Calculated properties

DFT-r2SCAN run on Rh7Co in Fm-3m (remark: not the ground state) finished: a-axis lattice constant = 7.561 Å